VZn7 in Fm-3m | DFT-PBEsol | average volume per atom: 13.7 Å³/atom
Na2Li2ZrO4 in C2/m | SG4 | average high-frequency dielectric constant: 3.307 | mean long-wavelength refractive index: 1.818
ordered In0.5Al0.5P0.5As0.5 in Pmm2, (010) in-plane biaxial strain of -2.4% | DFT (LDA) | average volume per atom: 22.7 Å³/atom
Na2LiZr3Rh3Sn3 in Imm2 | SG4 | mixing enthalpy with respect to F-43m LiZrRhSn and F-43m NaZrRhSn: 4.342 meV atom⁻¹